Re diffusion via vacancies in CW2 in P-31m, No. 162 (substitutional on the W site, paired with V_W) was studied in PBEsol on r2SCAN geometries (remark: not checked against measurements), where its solute–vacancy binding energy (positive = attractive) equals 0.24 eV.